* (01-12) surface of α-AlF3 at its hexacoordinate site, reaction Al(tfac)* + F* + Htfac(g) → Al(tfac)2* + HF(g) (tfac = trifluoroacetylacetonate) at a top Al atom (originally bonded to 6 F), cell area 1.92 nm²: RPBE//r2SCAN+rVV10 (remark: not checked against measurements; a state may be metastable) ΔE of ligand uptake 1.80 eV